GeAsSe in Pnna, biaxially strained by -3% in the (001) plane
functional: rVV10
lowest q = 0 optical phonon frequency ν_opt (minus sign if imaginary): 23.27 cm^-1

Sn3STe2Se3 in P1
functional: HSE06+D3(BJ)
remark: doubtful
calculated E_g: 0.6 eV

WZnS4 in C2/c
functional: TASK
calculated direct gap E_g,dir: 0.217 eV

4H-Ag in P63/mmc, +1% biaxial strain in the (0001) plane
functional: PET-OMAD-S (machine-learned potential)
strain energy per atom: 1.662 meV atom⁻¹
average in-plane normal stress (+ tensile, − compressive): 1.527 GPa

calcium nitride bromide (Ca2NBr) in R3m
functional: v2-sregTM
remark: doubtful
harmonic mean of the directional hole effective masses: 2.858 m₀

Ni2FeGe in Fm-3m
functional: optB88-vdW
N(E) within ~0.2 eV of E_F: 0.772 states/eV per atom
average Fermi velocity: 3.486 10⁵ m/s
spin polarisation near the Fermi level: -39.70 %
maximum local spin moment: 2.805 Bohr magnetons

Sc2AlN3 in I4/mmm, -1% biaxial strain in the (001) plane
functional: optB86b-vdW
calculated E_g: 0.2 eV

GaHgBr4 in P-1
functional: rVV10
lowest q = 0 optical phonon frequency ν_opt (minus sign if imaginary): 21.59 cm^-1

KIF2 in P63/mmc, -1.5% biaxial strain in the (10-10) plane
functional: PBEsol
strain energy per atom: 1.476 meV atom⁻¹
average in-plane normal stress (+ tensile, − compressive): -0.465 GPa

AgYTe2 in P3m1
functional: r²SCAN
remark: without LO-TO splitting
highest optical phonon frequency at Γ: 174 cm^-1

CoNi2Cs2S4 in Fmmm
functional: MACE-MPA-0 (machine-learned potential)
remark: doubtful: it relaxed to a cell whose proportions differ from the given one's by over 8%
ΔE_f: -0.7 eV per atom

Na2GeTeO6 in R-3
functional: r²SCAN
remark: without LO-TO splitting
highest optical phonon frequency at Γ: 835 cm^-1

Na2PbGeTe4 in I-42m
functional: r²SCAN
average volume per atom: 32 A^3/atom

InCuZnMgS4 in I-4
functional: r²SCAN
calculated density: 3.890 g/cm3
average nearest-neighbor distance ⟨d_NN⟩: 2.357 Å
unit cell dimension a: 5.539 Å
unit cell dimension c: 11.03 Å
mean separation ⟨d⟩ between magnesium and its 4 closest neighbors: 2.445 Å
mean separation ⟨d⟩ between zinc and its 4 closest neighbors: 2.344 Å

MgBa3C4N8 in R-3m
functional: PET-OMAD-S (machine-learned potential)
remark: doubtful: the cell and its end members may not have kept one structure
excess enthalpy over a mechanical mixture of R-3m MgCN2 and R-3m BaCN2: 67.78 meV atom⁻¹

AlGa2Te3 in C2/m
functional: rVV10
ΔE_f: -0.4 eV per atom

Ni2LaCaSi4 in Amm2, pressure: 2 GPa
functional: r²SCAN
unit cell dimension a: 3.988 Å
cell length b: 4.125 Å
unit cell dimension c: 16.61 Å
calculated density: 4.970 g/cm3
average nearest-neighbor distance ⟨d_NN⟩: 2.499 Å
minimum distance from Si to its nearest neighbors: 2.272 Å

Ta4SbAs7 in P1
functional: PET-MAD-S 1.6 (machine-learned potential)
ΔE_f: -0.5 eV per atom

ZrHf2Mg in P4mm
functional: PET-MAD-S 1.6 (machine-learned potential)
lowest q = 0 optical phonon frequency ν_opt (minus sign if imaginary): 88.78 cm^-1

Mg2Cd2SSe3 in Amm2
functional: PET-MAD-S 1.6 (machine-learned potential)
remark: without LO-TO splitting
highest optical phonon frequency at Γ: 316 cm^-1

HgMg3Te4 in P-43m, uniaxial strain ε = -1.5% along [001]
functional: HSE06
calculated density: 4.782 g/cm3
average nearest-neighbor distance ⟨d_NN⟩: 2.800 Å
minimum distance from Te to its nearest neighbors: 2.794 Å
maximum first-shell Te–neighbour separation r_max: 2.845 Å
average lateral strain: 0.599 %

Na2KGd3S6 in C2/m
functional: SevenNet-0 (machine-learned potential)
average volume per atom: 25 A^3/atom

tungsten thiotetrachloride (WSCl4) in P-1, pressure: 1 GPa
functional: HSE06+D3(BJ)
calculated direct gap E_g,dir: 2.675 eV

CdGaAsS in R3m
functional: HLE17
conduction-band effective mass: 0.07 m₀